r2SCAN+rVV10 run on Si(100)-(2×1), with one H on each dimer atom, band of the N-C stretch of CH2 bonded to C and N (mixed with the N-C stretch of CH3 bonded to N; skeletal bend at Si bonded to N and three Si; one mode per cell) at the reacting site after the step Si-H* + Hf(NEtMe)4 → Si-NEtMe* + HfH(NEtMe)3, 1.2 nm² cell (remark: not checked against measurements; this method's intensities are noisy on Si and Ge, and weak ones by twofold or more; the product may have lower forms) finished: per-cell infrared absorption intensity for light polarized normal to the surface = 2.6 km/mol
rev-vdW-DF2 run on alpha-cristobalite SiO2 (101) surface carrying 4.9 × 10¹⁴ single silanols/cm², band of the Si-O stretch of OH bonded to Si (mixed with the bend of OH bonded to Si; motion of the slab's own bonds; 4 modes per cell) at the reacting site before the step O-H* + Si(nPr)(OMe)3 → O-Si(nPr)(OMe)2* + MeOH, lateral cell size 1.6 nm² (remark: not checked against measurements) finished: per-cell infrared absorption intensity for light polarized normal to the surface = 280 km/mol